formula; symmetry; system; method; result
BiSb3Te6; Cm; sheet, 1 layer; PBE+D3(BJ); cleavage energy E_cl 0.46 J m⁻²
indium(II) sulfide (InS); -; isolated sheet; DFT-LDA; E_vac − E_CBM 4.86 eV
ordered CuTe0.5Se0.5; P-6m2, #187; (11-20) facet, 4.1 Å film; GGA-PBEsol; E_vac − E_F 4.94 eV
ordered W0.5Mo0.5Te2; Cm, #8; -; r2SCAN+D3(BJ); avg. interlayer spacing 7.083 Å